We ran PBEsol (partly with r2SCAN force constants) + T-matrix and Boltzmann transport on Ni(i) in cubic diamond (carbon) (neutral) (remark: the same calculation in r2SCAN missed its lab check; rough, as it's largely extrapolated to long waves; from a small supercell, whose images affect the defect strongly) and found that its lattice thermal conductivity κL (300 K, 1e21 defects/cm³) is 82.3 W m⁻¹ K⁻¹.
We ran HSE06 (partly with r2SCAN force constants) + T-matrix and Boltzmann transport on Li(C) in 4H-silicon carbide (space group P63mc, no. 186) (4H polytype, quasi-cubic (k) C site, charge +3, Li relaxed off the site, like an interstitial beside a vacancy, no free-carrier scattering, averaged over directions) (remark: the same calculation in r2SCAN missed its lab check on dopants that give free carriers; the defect's scattering is probably a little low; rough, as it's largely extrapolated to long waves; from a small supercell, whose images affect the defect strongly) and found that its lattice thermal conductivity κL (300 K, 1e21 defects/cm³) is 68.9 W m⁻¹ K⁻¹.
When Sb(Ga) in α-gallium(III) oxide (neutral, 1e20 defects/cm³, averaged over directions) is calculated with r2SCAN + T-matrix and Boltzmann transport (remark: this method missed its lab check), the κL (300 K, boundary MFP 20 nm) is 5.38 W m⁻¹ K⁻¹, the κL (300 K, boundary MFP 100 nm) is 8.00 W m⁻¹ K⁻¹ and the κL (300 K, boundary MFP 1000 nm) is 11.6 W m⁻¹ K⁻¹.
We ran PBEsol (partly with r2SCAN force constants) + T-matrix and Boltzmann transport on F(O) in monoclinic hafnia (threefold O site, charge +1, no free-carrier scattering, 1e20 defects/cm³, averaged over directions) (remark: the same calculation in r2SCAN missed its lab check on dopants that give free carriers; the defect's scattering is probably a little low; the host's anharmonic force constants fit less well than usual) and found that its κL (300 K, boundary MFP 20 nm) is 5.16 W m⁻¹ K⁻¹, its κL (300 K, boundary MFP 100 nm) is 8.12 W m⁻¹ K⁻¹ and its κL (300 K, boundary MFP 1000 nm) is 11.3 W m⁻¹ K⁻¹.
When In(B) in cubic boron arsenide (neutral, 1e20 defects/cm³) is calculated with HSE06 (partly with r2SCAN force constants) + T-matrix and Boltzmann transport (remark: the same calculation in r2SCAN missed its lab check; from a small supercell, whose images affect the defect strongly), the LTC at 300 K with the defect modelled solely by its mass difference ΔM is 159 W m⁻¹ K⁻¹ and the phonon thermal conductivity at 300 K with defect-induced force-constant changes but no mass difference is 184 W m⁻¹ K⁻¹.
When Hf(Al) in sapphire (aluminum oxide) (neutral, 1 unpaired electron, 1e20 defects/cm³, averaged over directions) is calculated with PBEsol (partly with r2SCAN force constants) + T-matrix and Boltzmann transport (remark: the same calculation in r2SCAN missed its lab check; leaves out scattering by the defect's spin or reorientation; may not be converged in the phonon mesh; the force constants are rough; sensitive to a small gap between the defect's levels), the κL (300 K, boundary MFP 20 nm) is 10.6 W m⁻¹ K⁻¹, the κL (300 K, boundary MFP 100 nm) is 15.8 W m⁻¹ K⁻¹ and the κL (300 K, boundary MFP 1000 nm) is 21.3 W m⁻¹ K⁻¹.
When Zn(i) in zinc-blende GeSi (ordered model, neutral, 1e20 defects/cm³) is calculated with PBEsol (partly with r2SCAN force constants) + T-matrix and Boltzmann transport (remark: the same calculation in r2SCAN missed its lab check; from a small supercell, whose images affect the defect strongly; the real, disordered material conducts heat much less well), the phonon thermal conductivity at 300 K including only the defect's force-constant perturbation and not its mass is 67.4 W m⁻¹ K⁻¹.
When K on Al's site in wurtzite AlN (space group P63mc) (charge -2, no free-carrier scattering, 1e20 defects/cm³, averaged over directions) is calculated with PBEsol (partly with r2SCAN force constants) + T-matrix and Boltzmann transport (remark: the same calculation in r2SCAN missed its lab check on dopants that give free carriers; the defect's scattering is probably a little low), the κL (300 K, boundary MFP 20 nm) is 25.5 W m⁻¹ K⁻¹, the κL (300 K, boundary MFP 100 nm) is 48.5 W m⁻¹ K⁻¹ and the κL (300 K, boundary MFP 1000 nm) is 72.4 W m⁻¹ K⁻¹.